Simulation summary

According to r2SCAN, V2MnFe [P4/mmm] has a nearest neighbours (V–Fe) of 2.57 Å and a nearest neighbours (V–Mn) of 2.60 Å.

At the r2SCAN+rVV10 shifted to the HSE06 gap level, cubic CsCaBr3 shows an onset of direct absorption at 10 per μm of 6.26 eV, a direct absorption at 589 nm of 0.00 per μm and an efficiency of an ideal solar cell 0.5 μm thick by direct absorption of 0.0 %.

At the r2SCAN level, Ba2BN2F [Pnma] shows a bulk modulus of 62 GPa.

At the r2SCAN level, Sr6Gd2Al4O15 [C2] shows a volume of 14.6 Å³ per atom.

At the r2SCAN level, Li2UTi2Se6 [C2/m] shows a band centre from the Fermi level (filled shells, Se 4p) of -3.33 eV.

According to r2SCAN, Hf2TiZn5 [I4/mmm] has a plasma frequency of 3.37 eV, a rms Fermi velocity of 4.43 ×10⁵ m/s, a resistivity times mean free path of 20.0 ×10⁻¹⁶ Ω m², a lowest plasma frequency of 2.28 eV, a highest plasma frequency of 3.79 eV and a resistivity times mean free path along best axis of 15.9 ×10⁻¹⁶ Ω m².

At the r2SCAN level, AgScSeS [R3m] shows a nearest neighbours (Ag–S) of 2.43 Å, a nearest neighbours (Sc–S) of 2.56 Å and a nearest neighbours (Ag–Se) of 2.75 Å.

According to r2SCAN, KBiCu2F8 [I422] has an electron effective mass of 13.00 electron masses.

At the r2SCAN+SOC level, ZnBeTe2 [Pmn21] shows a valence spin splitting of 0.00 meV, a valence spin splitting coefficient α of 0.12 eV Å, a conduction spin splitting of 32 meV and a conduction spin splitting coefficient α of 0.51 eV Å.

At the r2SCAN level, Gd2MoO6 [I4_1/acd] shows a distance to the next valence band of its spin of 0.00 eV.

At the r2SCAN level, Zr5MnSb2 [I4/mcm] shows a mean Bader charge (Zr) of 0.97 e, a mean Bader charge (Mn) of -1.38 e and a mean Bader charge (Sb) of -1.72 e.

At the r2SCAN level, V2FeCo9 [P4/mmm] shows a field gradient Vzz (V) of -0.14 ×10²¹ V/m², a field gradient's asymmetry (V) of 0.00, a quadrupole coupling size (V) of 0.171 MHz, a highest NQR line (V) of 0.037 MHz, a field gradient Vzz (Fe) of 0.54 ×10²¹ V/m² and a field gradient's asymmetry (Fe) of 0.00.

According to r2SCAN, K3AgF4 [I4/mmm] has an electron effective mass of 0.61 electron masses.

According to r2SCAN, YMgNiZn [F-43m] has a magnetic moment of 0.00 μB per atom.

According to r2SCAN, Y2MgCo [P4/mmm] has a mean interband ε2 from 800 to 2500 nm of 33.

At the r2SCAN level, Ba2Pt4GaSb3 [P-4m2] shows a reflectance (450 nm) of 37 %, a reflectance (550 nm) of 51 %, a reflectance (633 nm) of 55 % and a reflectance (650 nm) of 54 %.

According to r2SCAN, HfAsS [Immm] has a mean Bader charge (Hf) of 2.00 e, a mean Bader charge (As) of -0.84 e and a mean Bader charge (S) of -1.16 e.

According to r2SCAN+rVV10, K3SbCl7 [Cm] has an electron density of states mass of 6.0 m_e, an effective density of conduction states at 300 K of 3.7e+20 per cm³, a distance to the next conduction band of its spin of 3.50 eV, a hole mass of 21 m_e, a hole density of states mass of 11 m_e and an effective density of valence states at 300 K of 8.6e+20 per cm³.

At the r2SCAN level, SrLaAl3O7 [Cmm2] shows an electrons per atom (filled shells, La 5d) of 1.1, a band centre from the valence band top (filled shells, La 5d) of -2.00 eV, an electrons per atom (filled shells, La 4f) of 0.2, a band centre from the valence band top (filled shells, La 4f) of -1.19 eV, an electrons per atom (filled shells, Al 3p) of 0.7 and a band centre from the valence band top (filled shells, Al 3p) of -2.74 eV.

According to r2SCAN, V4Ga3 [I4/mmm] has a nearest neighbours (V–V) of 2.61 Å and a nearest neighbours (V–Ga) of 2.65 Å.

At the r2SCAN level, Ta6Fe5Ni [Immm] shows a sizes of spin moments (with spin-orbit coupling, Ta) of 0.29 μB, a sizes of spin moments (with spin-orbit coupling, Fe) of 1.68 μB, a sizes of spin moments (with spin-orbit coupling, Ni) of 0.48 μB and a net spin moment (with spin-orbit coupling) of 4.57 μB per formula unit.

At the r2SCAN level, Sc3Ti2Zn3 [Immm] (remark: With all its spins parallel, the crystal lies 8.0 meV per spin above this order in r2SCAN, which is far less than in the model. So its spins don't follow the model, and none of these values can be relied on) shows a mean spins with what they induce (Ti) of 0.64 μB.

At the r2SCAN+rVV10 level, Y4Bi2AsS [P2/m] shows a mean Bader basin volume (Y) of 16.5 Å³, a mean Bader basin volume (Bi) of 41.4 Å³, a mean Bader basin volume (As) of 34.7 Å³ and a mean Bader basin volume (S) of 30.5 Å³.

At the r2SCAN level, MgPd2Ga [Cmcm] shows an interband ε2 (3 eV) of 6.5 and an interband ε2 (5 eV) of 6.7.